DFT results

[PET-OMat-S (machine-learned potential)] Pd2BiSbAs2 (space group P21): shear modulus (Hill average) = 25.83 GPa, Young's modulus (Hill average) = 70.73 GPa, Poisson's ratio (Hill average) = 0.369, longitudinal speed of sound in a polycrystal = 3.759 km/s, transverse speed of sound in a polycrystal = 1.711 km/s, elastic Debye temperature = 205.7 K